We ran r2SCAN on r2SCAN+rVV10 geometries on a surface Si atom (bonded to Si and 3 Ge, and to N of the adsorbate; 2.8 Å below the adsorbate-free surface's top heavy atom) beside intact adsorbed NH3 on Cl-terminated Si₀.₅Ge₀.₅(100)-(2×1) (one Cl per dimer atom) (coverage 0.82 per nm²) (remark: one random arrangement of the alloy) and found that its Bader charge of Si (ground state) is 0.77 e and its Bader charge of Si (with the core hole, counting its charge) is -0.38 e. We ran DFT-r2SCAN on the complex formed by substitutional hafnium on the aluminum site and substitutional silicon on the aluminum site in wurtzite AlN (charge 0, atom: Si with 4 N at 1.82 to 2.10 Å, part of the defect) and found that its Bader charge of Si (ground state) is 1.99 e. When a surface Si atom (bonded to 3 Si, and to Si of the adsorbate; 1.9 Å below the adsorbate-free surface's top heavy atom) beside reacted SiF2 (turned into ClF2Si (with Cl from the slab, on Si)) on Si(100)-(2×1), with one Cl on each dimer atom (coverage 0.85 per nm²) is calculated with r2SCAN on r2SCAN+rVV10 geometries (remark: other products may be lower), the Bader charge of Si (ground state) is 0.15 e and the Bader charge of Si (with the core hole, counting its charge) is -1.48 e. When a surface Si atom (bonded to 3 O, and to O of the adsorbate; 2.3 Å below the adsorbate-free surface's top heavy atom) beside reacted RuO4 (turned into CH3O4Ru (with CH3 from the slab, on Si)) on (101)-oriented α-cristobalite SiO₂ with 4.9 × 10¹⁴ surface Si-CH₃ groups/cm² (coverage 0.61 per nm²) is calculated with r2SCAN on r2SCAN+rVV10 geometries (remark: other products may be lower), the Bader charge of Si (ground state) is 3.22 e and the Bader charge of Si (with the core hole, counting its charge) is 3.48 e. We ran r2SCAN on r2SCAN+rVV10 geometries on a Si atom (in Cl5Si2; bonded to 2 Cl and Si, and to Al of the surface) of reacted Si2Cl6 (split into Cl5Si2 (on Al) and Cl (on Al)) on pristine aluminum (111) substrate (coverage 0.91 per nm²) (remark: other products may be lower) and found that its Bader charge of Si (ground state) is 0.92 e, its Bader charge of Si (with the core hole, counting its charge) is 0.26 e and its adsorbate's gain of Bader electrons with the core hole (which overstates the charge transfer) is 0.68. When the complex formed by a gallium-on-arsenic antisite defect and substitutional silicon on the arsenic site in ZB GaAs (charge -1, atom: Si with 4 Ga at 2.38 to 2.45 Å, part of the defect) is calculated with DFT-r2SCAN, the Bader charge of Si (ground state) is -0.12 e. When a Si atom (bonded to 3 O at 1.66 to 1.69 Å and 1 Ti at 2.87 Å; 1.1 Å from the defect's centre; 3.0 Å into the amorphous SiO2 from the electrode's outer plane) at an O vacancy (2.0 Å into the amorphous SiO2 from the electrode's outer plane) in a stack of a-HfO₂ and a-SiO₂ between two TiN(001) electrodes (+1.7 O/nm²) is calculated with DFT-r2SCAN (remark: one small model of the interface; the stack has a lower, rebuilt form), the Bader charge of Si (ground state) is 2.07 e and the gain of electrons on the atom with a core hole (in the bands within about 1 eV of the Fermi level) is 0.00. When a Si atom (in C5H16NSi2; bonded to N and 3 C) of reacted SiMe3(NHSiMe3) (split into C5H16NSi2 (on Co) and CH3 (on Co)) on pristine cobalt (0001) substrate (coverage 0.68 per nm²) is calculated with r2SCAN on r2SCAN+rVV10 geometries (remark: other products may be lower), the Bader charge of Si (ground state) is 2.86 e, the Bader charge of Si (with the core hole, counting its charge) is 2.13 e and the adsorbate's gain of Bader electrons with the core hole (which overstates the charge transfer) is 0.49. We ran DFT-r2SCAN on (110) cleavage with Si replacing Ru atoms at the fracture plane in intermetallic RuAl (#221) (1.99 Si per nm² or 1 per 4 primitive cells of the plane, neutral cell, cut between atomic planes 2.11 Å apart, with Ru and Al outermost on both sides, with Si in the crystal before cleaving) (remark: r2SCAN probably overstates the clean faces' magnetism) and found that its Bader charge of Si is -0.78 e, its shortest Si-Al distance is 2.725 Å and its expansion normal to the sheet is 0.02 Å. When a surface Si atom (bonded to H and 3 N; 0.3 Å below the adsorbate-free surface's top heavy atom) beside reacted SiH3(NiPr2) (split into C6H14NSi (on N and Si), H (on Si) and 2 × H (on N)) on bare β-Si3N4(0001) (coverage 0.67 per nm²) is calculated with r2SCAN on r2SCAN+rVV10 geometries (remark: the surface is metastable, as it has a lower form; other products may be lower), the Bader charge of Si (ground state) is 2.98 e and the Bader charge of Si (with the core hole, counting its charge) is 2.74 e. We ran r2SCAN on r2SCAN+rVV10 geometries on a Si atom (in SiH3; bonded to 3 H, and to O of the surface) of reacted SiH3Cl (split into SiH3 (on O) and Cl (on Hf)) on clean m-HfO₂(1̄11) (coverage 0.76 per nm²) (remark: other products may be lower) and found that its Bader charge of Si (ground state) is 2.77 e, its Bader charge of Si (with the core hole, counting its charge) is 2.15 e and its adsorbate's gain of Bader electrons with the core hole (which overstates the charge transfer) is 0.30. When a surface Si atom (bonded to 4 Ni and Si, and to Br of the adsorbate; 0.1 Å above the adsorbate-free surface's top heavy atom; one of 2 alike) beside reacted TiBr4 (split into Br3Ti (on Ni and Si) and Br (on Si)) on bare NiSi(010), in the setting Pnma, whose b is the shortest axis (coverage 0.89 per nm²) is calculated with r2SCAN on r2SCAN+rVV10 geometries (remark: the thin slab distorts; the surface is metastable, as it has a lower form; other products may be lower), the Bader charge of Si (ground state) is 0.78 e, the Bader charge of Si (with the core hole, counting its charge) is -0.07 e and the range of the initial-state Si 2p3/2 shifts over the like atoms (highest less lowest) is 0.09 eV.